CsRbTlAsTe3 (space group P2_13), (111) surface plane by r2SCAN+rVV10 => γ_surf 0.33 J/m^2
HfNiGe (space group F-43m), (110) surface, no spin by r2SCAN => γ_surf 2.39 J/m^2
Na6Ti7O14 (sodium titanium oxide) (space group R-3), (0001) surface plane by r2SCAN (remark: may be polar) => γ_surf 1.14 J/m^2
Ho2O2(SO4) (space group C2/c), (20-1) surface plane by r2SCAN => γ_surf 0.83 J/m^2
Sc8Hf3TaN12 (space group P63/mmc), (10-12) surface by r2SCAN => γ_surf 3.14 J/m^2
Tl2Si2O5 (space group Fm-3), (100) surface plane by r2SCAN => γ_surf 0.24 J/m^2
Cs2Se2S (space group Pmc2_1), (112) surface plane by r2SCAN => γ_surf 0.19 J/m^2
Na2O2 (sodium oxide) (space group P-62m), (11-20) surface plane by r2SCAN => γ_surf 0.63 J/m^2
Cs2MnAl(CN)6 (space group Fm-3m), (100) surface plane, spin-restricted by r2SCAN+rVV10 => γ_surf 0.66 J/m^2
HgTi2O5 (mercury titanium oxide) (space group P-1), (11-1) surface plane by r2SCAN => γ_surf 0.46 J/m^2
CdIn4P4Se (space group R3m), (11-23) surface plane by r2SCAN+rVV10 (remark: may be polar) => γ_surf 0.92 J/m^2
NaGa3N3H (space group R3m), (11-20) surface plane by r2SCAN => γ_surf 1.53 J/m^2
CaCu2Ga8 (space group I4/mmm), (116) surface by r2SCAN => γ_surf 0.92 J/m^2
NaPb2LaSnSe5 (space group Cm), (001) surface plane by r2SCAN => γ_surf 0.29 J/m^2
SrPr3Te4 (space group Pm-3m), (310) surface by r2SCAN => γ_surf 0.54 J/m^2
Cu3Ge2Si3P6 (space group I-43m), (110) surface by r2SCAN (remark: may be polar) => γ_surf 1.02 J/m^2
CdZn2I6 (cadmium zinc iodide) (space group Pc), (12-1) surface plane by r2SCAN+rVV10 (remark: perhaps lowered by a distortion) => γ_surf 0.19 J/m^2
AlIrO3 (aluminum iridium oxide) (space group P6_3/mmc), (0001) surface plane by r2SCAN => γ_surf 2.00 J/m^2
intermetallic Mn2FeGa (space group Imm2), (112) surface plane by r2SCAN => γ_surf 1.72 J/m^2
YBiTe3 (yttrium bismuth telluride) (space group R-3m), (10-14) surface plane by r2SCAN+rVV10 => γ_surf 0.59 J/m^2
CsPrZnSeS2 (space group Cmcm), (130) surface by r2SCAN+rVV10 => γ_surf 0.43 J/m^2
WRe2C2 (tungsten rhenium carbide) (space group P6_3/mmc), (10-10) surface plane by r2SCAN => γ_surf 3.75 J/m^2
MgNi3O7 (magnesium nickel oxide) (space group P6_3), (10-12) surface plane, spin-restricted by r2SCAN (remark: may be polar) => γ_surf 1.41 J/m^2
LiBeSb (lithium beryllium antimonide) (space group P6_3mc), (0001) surface plane by r2SCAN+rVV10 => γ_surf 0.65 J/m^2
intermetallic Er2Hg3Ga (space group P3m1), (01-13) surface plane by r2SCAN => γ_surf 1.04 J/m^2
AgInGeTe4 (space group I-4), (103) surface plane by r2SCAN (remark: may be polar) => γ_surf 0.34 J/m^2
CsBaAsSe4 (space group Pnma), (010) surface plane by r2SCAN+rVV10 => γ_surf 0.41 J/m^2
Ge2TeI2 (space group R-3m), (0001) surface by r2SCAN => γ_surf 0.03 J/m^2
intermetallic HgInPb3Bi (space group P-6), (12-31) surface plane by LDA => γ_surf 0.47 J/m^2
AlGe3O8 (space group Cmmm), (310) surface plane by r2SCAN+rVV10 => γ_surf 1.10 J/m^2
RbPbAu3Si2Te6 (space group P312), (10-10) surface by r2SCAN+rVV10 => γ_surf 0.26 J/m^2
intermetallic ZrAu3 (space group Pmmn), (101) surface plane by r2SCAN+rVV10 => γ_surf 1.56 J/m^2